ScNb$_{x}$Ta$_{1-x}$O$_{4}$ (x = 0.75) (P2/c, #13), configurationally random alloy; r2SCAN meta-GGA; alloy formation energy relative to the end members: 0.0 meV atom⁻¹; mixing enthalpy interaction parameter: -0.001 eV per shared site; mass density: 5.32 g/cm^3; relative excess volume V^E/V$_{Vegard}$: 0.0 %
Ti$_{3}$Al$_{0.25}$Si$_{0.75}$C$_{2}$ (P6$_{3}$/mmc, #194), configurationally random alloy; r2SCAN meta-GGA; alloy formation energy relative to the end members: -0.7 meV atom⁻¹; mixing enthalpy interaction parameter: -0.023 eV per shared site; mass density: 4.45 g/cm^3; relative excess volume V^E/V$_{Vegard}$: -0.1 %
Mo$_{0.75}$Cr$_{2.25}$Ge (Pm$\bar{3}$n, #223), configurationally random alloy; r2SCAN meta-GGA; alloy formation energy relative to the end members: 33.0 meV atom⁻¹; mixing enthalpy interaction parameter: 0.235 eV per shared site; net spin moment m$_{s}$: 0.00 μB/atom; mass density: 8.11 g/cm^3; relative excess volume V^E/V$_{Vegard}$: 0.5 %
Ga1.75As0.25O3 (C2/m), random alloy; r2SCAN meta-GGA; alloy formation energy relative to the end members: 52.0 meV atom⁻¹; mixing enthalpy interaction parameter: 1.190 eV per shared site; mass density: 5.74 g/cm^3; relative excess volume V^E/V$_{Vegard}$: -2.3 %
Nb$_{x}$Al$_{1-x}$B$_{2}$ (x = 0.75) (P6/mmm, #191), configurationally random alloy; r2SCAN meta-GGA; alloy formation energy relative to the end members: 3.6 meV atom⁻¹; mixing enthalpy interaction parameter: 0.057 eV per shared site; mass density: 5.99 g/cm^3; relative excess volume V^E/V$_{Vegard}$: 0.2 %
Mo$_{x}$V$_{1-x}$O$_{2}$ (x = 0.75) (P4$_{2}$/mnm, #136), configurationally random alloy; r2SCAN+U; alloy formation energy relative to the end members: 9.5 meV atom⁻¹; mixing enthalpy interaction parameter: 0.152 eV per shared site; net spin moment m$_{s}$: 0.58 μB/atom; mass density: 5.80 g/cm^3; relative excess volume V^E/V$_{Vegard}$: 0.1 %
LuV$_{x}$Rh$_{1-x}$O$_{3}$ (x = 0.75) (Pnma, #62), configurationally random alloy; r2SCAN+U; alloy formation energy relative to the end members: 0.2 meV atom⁻¹; mixing enthalpy interaction parameter: 0.005 eV per shared site; net spin moment m$_{s}$: 0.30 μB/atom; mass density: 8.69 g/cm^3; relative excess volume V^E/V$_{Vegard}$: 0.0 %
ZnTe$_{1-x}$S$_{x}$ (x = 0.111) (F$\bar{4}$3m, #216), configurationally random alloy; r2SCAN+rVV10; alloy formation energy relative to the end members: 18.2 meV atom⁻¹; mixing enthalpy interaction parameter: 0.368 eV per shared site; mass density: 5.61 g/cm^3; relative excess volume V^E/V$_{Vegard}$: -0.2 %